First-principles data

| crystal | symmetry | functional | volume per atom [Å^3/atom] |
|---|---|---|---|
| Mg5Ta3N8 | R-3m | r2SCAN | 10.4 |